Formula; System; Functional; Remark; ΔEf per adsorbate at 10.1 nm^-2 vs. CH4(g) and H2(g), mean [eV]
CHC adsorbed on Ir(100); 1.19 nm² cell; r2SCAN+rVV10//rev-vdW-DF2; "the surface itself rearranges; a forced packing, past saturation"; 3.18